First-principles data

Si dangling bond (backed by two Si and one O) with added SH near the interface of SiO2 on Si0.75Ge0.25(001) strained to Si, located in Si0.75Ge0.25, interface 2 at a distance of 0.8 Å
functional: r²SCAN
remark: one site in one model; shallow levels aren't counted; a lower structure may be missing
stable charge across the gap of Si0.75Ge0.25: 0.00 e

As_Si–H complex near the interface of HfO2/SiO2 on Si0.75Ge0.25(001) strained to Si, 3.1 Å into the Si0.75Ge0.25 from interface 1, its upper (001) face against SiO2
functional: TASK
remark: one site in one model; shallow levels aren't counted; the passivant doesn't stay bonded at the defect
stable charge across the gap of Si0.75Ge0.25: 0.00 e